Formula, Symmetry, Case, Theory, ε(+/0) − E_v [eV], Pressure coefficient of the (+1/0) charge transition level with respect to the valence band edge [meV/GPa], Linear pressure coefficient of E_CBM − ε(+1/0) [meV/GPa]
diamond cubic Si, Fd-3m, "Bi on Si's site next to S on Si's site, in its lowest form at each charge", DD-r2SCAN, 0.94, -5, -12